DFT results

At the r2SCAN level, the monoclinic Cu2GeSe3(0 1 0) surface (Cc) (top layer Cu2Se2, then CuGeSe2) shows a work function of 5.59 eV. According to r2SCAN, the perovskite LaNiO3(0001) surface (R-3c) (top layer Ni, then LaO3) has a work function of 3.98 eV. According to r2SCAN, the (111) surface of MgZr3N (Pm-3m) (ending in MgZr3 over N) has a work function of 4.10 eV. According to r2SCAN, the trigonal Mg3Cu2Zn2P4(0001) surface (P-3m1) (top layer Zn, then P) has a work function of 3.34 eV. According to r2SCAN, the (51-1) surface of V8Cr2Ir (C2/m) (ending in V8Cr2Ir over V8Cr2Ir) has a work function of 4.80 eV. At the r2SCAN+rVV10 level, the cubic La4As3(1 1 0) surface (I-43d) (top layer LaAs, then 2 La) shows a work function of 2.94 eV. At the r2SCAN level, the δ-MoN(0001) surface (P6_3mc) (top layer N, then 4 Mo) shows a work function of 5.06 eV. Measurements on MoN (phase not stated) find a work function of 5.33 eV (capacitor top electrode material). According to r2SCAN, the trigonal SnV2O6(10-12) surface (P-31m) (top layer O, then V, O and O) has a work function of 5.70 eV. At the r2SCAN level, the monoclinic RuSbTe(0 1 0) surface (P2_1) (top layer Sb, then Ru) shows a work function of 4.71 eV. At the r2SCAN level, the cubic MgGa5O8(1 1 1) surface (F-43m) (top layer Ga, then Mg) shows a work function of 2.79 eV. At the r2SCAN level, the orthorhombic LaCo5P3(0 0 1) surface (Cmcm) (top layer Co, then Co and P) shows a work function of 3.88 eV. According to r2SCAN, the orthorhombic LaNi2AsN(1 0 0) surface (Cmcm) (top layer LaNi2AsN, then LaNi2AsN) has a work function of 3.83 eV.